Simulation summary

Crystal, Symmetry, Method, Remark, Formation energy referenced to the Imm2 phases of In4AlP5 and In4AlN5 [meV atom⁻¹]
AlIn4N3P2, Imm2, MS-PBEl, -, 151.1
AlIn4N2P3, Cm, HSE06 hybrid DFT, doubtful: it includes the strain energy of another functional's geometry, 117.0